According to HSE06, tetragonal Na2FeHfS4 [I-4, no. 82] has a computed smallest direct gap of 3.17 eV. At the r²SCAN level, tetragonal Sc2InGa [P4/mmm, no. 123] shows a volume per atom of 20.4 Å³/atom.